The complex formed by a silicon substitutional and a beryllium substitutional in diamond (C) (global-minimum configuration found for each charge state) was studied in HSE06 (remark: the pair may not be bound), where its transition level above valence band (-1/-2) equals 4.46 eV, its pressure coefficient of the transition level's height above the valence band (-1/-2) equals 8 meV/GPa and its pressure coefficient of the transition level's depth below the conduction band (-1/-2) equals -3 meV/GPa.